Computed values

According to CHGNet 0.3.0 (machine-learned potential), Ba2RuZnO6 [Fm-3m] (+1% uniaxial strain along [111]) (remark: not the ground state) has a volume per atom of 13.7 Å3/atom.